| formula | system | theory | remark | result |
|---|---|---|---|---|
| oxygen interstitial (O_i) in amorphous In-Zn oxide with In:Zn = 1:2 | at a site where it rests at charge 0 as a peroxide ion, with O bonded to Zn at 2.04 Å, Zn at 2.05 Å, Zn at 2.11 Å, and O bonded to Zn at 2.01 Å, Zn at 2.02 Å, Fermi level at the conduction band minimum, against ½O2 | DD-PBE0 | a learned potential made the glass; not checked against measurements, and a related check on crystals missed; a single hole may be bound too weakly; one site in one model | formation energy (charge -1) 0.24 eV |
| H-covered Si(001)-2×1 with unrebonded SB steps | reaction BCl3(g) + H* → BCl2* + HCl(g) (exchange with a surface group; the two bonds swap partners) at a surface Si atom at a step's edge, 4.73 nm² cell | transition-state theory on ωB97M-V//r2SCAN+rVV10 with a CCSD(T) cluster correction | not checked against measurements | log10 of the rate constant of crossing the barrier in s⁻¹ (from the adsorbed state, 800 °C) 1.9; log10 of the rate constant of crossing the barrier in s⁻¹ (from the adsorbed state, 1000 °C) 3.5 |